Simulation summary

A He interstitial in Zr₄Al₃ (P6/mmm, #191) was studied in r²SCAN, where its He binding energy (one added atom) equals -2.69 eV, its ΔV on adding one He atom equals 5.7 Å³ and its total magnetic moment of the cell with one extra He atom relative to the pristine cell equals 0.06 μ_B.
Within r²SCAN, a He interstitial in Ti₃Mo₂Ga₃ (P6₃/mcm, #193) is found to have a He binding energy (one added atom) of -2.08 eV, a ΔV on adding one He atom of 7.3 Å³ and a total magnetic moment of the cell with one extra He atom relative to the pristine cell of 0.00 μ_B.